At the DFT-PBEsol level, hexagonal Al3MnTiHf2 (P6mm) (ε = +2% along [11-20], all other strain components zero) shows a magnetic moment of 0.17 μB per atom.

At the r2SCAN+rVV10 level, FePd2Cu (P4/mmm) shows a magnetic moment of 0.94 μB per atom.

According to rVV10, 2H-VTe2 (P63/mmc) has a magnetic moment of 0.31 μB per atom.

At the HISS level, tetragonal Pd2CoAgAs2 (P-4m2) shows a magnetic moment of 0.39 μB per atom.

According to hybrid DFT (HSE06), trigonal Fe5HfS6 (P-31m) (remark: not the ground state) has a magnetic moment of 0.50 μB per atom.

At the DFT (r2SCAN) level, SrNiO3 (Pm-3m) (remark: doubtful) shows a magnetic moment of 0.21 μB per atom.

At the hybrid DFT (HSE06) level, FeTaO4 (I-4m2) (-2.4% biaxial strain in the (001) plane) shows a magnetic moment of 0.00 μB per atom.

According to SCAN, cubic PbCoFeCr (F-43m) (fixed CrFeCoGe cell) has a magnetic moment of 0.80 μB per atom.

At the mBEEF level, AcCuTeO6 (P312) (+3.6% shear strain between [11-20] and [0001]) shows a magnetic moment of 0.22 μB per atom.

At the r2SCAN+rVV10 level, MnSiO3 (R-3) (+1.6% biaxial strain in the (0001) plane) shows a magnetic moment of 0.00 μB per atom.

According to r2SCAN+D3(BJ)-ATM, tetragonal CuSc2O4 (P4/ncc) (remark: not the ground state) has a magnetic moment of 0.14 μB per atom.

At the DFT-PBEsol level, tetragonal Zn4Co3Rh (P4/mmm) (fixed RhPt3Zn4 cell) shows a magnetic moment of 0.33 μB per atom.